- zinc-blende GaP (space group F-43m), Cd on Ga's site next to Zn on Ga's site, charge -1, spin 1/2, about Cs symmetry, nucleus: Zn with 4 P at 2.34 to 2.39 Å, part of the defect, 2.36 Å from the atom with the most spin: DD-PBE0 on HSE06 geometries (remark: the isotropic part lacks core polarization) ⁶⁷Zn isotropic hyperfine interaction A_iso -12.0 MHz, b(⁶⁷Zn) (hyperfine convention A∥ = a + 2b) 2.80 MHz
- α-alumina, Ge–Zn defect pair (Ge_Al–Zn_Al), charge -1, spin 1/2, about C3 symmetry, nucleus: Zn with 6 O at 1.93 to 2.22 Å, part of the defect, 2.8 Å from the atom with the most spin: HSE06 hybrid DFT (remark: this charge is never the stable one; the isotropic part lacks core polarization) ⁶⁷Zn isotropic hyperfine interaction A_iso -1.14 MHz, b(⁶⁷Zn) (hyperfine convention A∥ = a + 2b) 0.10 MHz
- IGZO (space group P2/m), Li–W defect pair (Li_Zn–W_In), Ga and Zn ordered in rows, charge +1, spin 1/2, on the In site with 6 O at a mean 2.19 Å, about C1 symmetry, nucleus: Zn with 4 O at 1.94 to 2.06 Å, 3.51 Å from the atom with the most spin: r2SCAN on HSE06 geometries (remark: sensitive to the k-mesh; the isotropic part lacks core polarization) ⁶⁷Zn isotropic hyperfine interaction A_iso 4.94 MHz, b(⁶⁷Zn) (hyperfine convention A∥ = a + 2b) 0.29 MHz
- zinc oxide, Bi replacing Zn, charge +2, spin 1/2, about C3v symmetry, nucleus: Zn with 4 O at 1.93 to 2.08 Å, 2.08 Å from the atom with the most spin, mean of 3 alike: HSE06 hybrid DFT (remark: the isotropic part lacks core polarization) ⁶⁷Zn isotropic hyperfine interaction A_iso -4.02 MHz, b(⁶⁷Zn) (hyperfine convention A∥ = a + 2b) 0.39 MHz